Calculated properties

| compound | space group | system | functional | lowest ω_opt(Γ) (< 0 if imaginary) [cm^-1] |
|---|---|---|---|---|
| alpha-strontium metasilicate | C2/c, No. 15 | -1.6% biaxial strain in the (100) plane | HSE | 89.13 |
| VMnIrNi | Pmmm | - | MACE-MPA-0 (machine-learned potential) | 144.9 |